Simulation summary

| Formula | Theory | Remark | Result |
|---|---|---|---|
| AgSbF₆(100) (Ia3̄)/MgSe₂(100) (Pa3̄) junction | r²SCAN+rVV10 with HSE06 band edges | - | valence band discontinuity ΔEv (positive if higher in the film) -1.98 eV; conduction band discontinuity ΔEc (positive if higher in the film) -1.31 eV |
| ZrTe(112̄0) (P6̄m2)/Y₃TaO₇(110) (C222₁) | r²SCAN+rVV10 | this method failed a lab check: work of separation | work of separation per unit area 1.62 J m⁻² |
| Al₀.₃₁₂₅Ga₀.₆₈₇₅As₀.₄₃₇₅Sb₀.₅₆₂₅/InₓAl₁₋ₓAs (x = 0.6875) heterostructure, strained to InP (001) | HSE06 + spin-orbit coupling | - | conduction band discontinuity ΔEc (positive if higher in the second layer) -0.553 eV; valence band discontinuity ΔEv (positive if higher in the first layer) 0.429 eV; theoretical band gap of the first layer 1.127 eV; theoretical band gap of the second layer 1.003 eV |
| a-Ti₀.₉Sc₀.₁O₁.₉₅/Ge interface | dielectric-dependent PBE0 | a learned potential made the glass; this method failed its lab check | theoretical band gap of the dielectric 4.768 eV |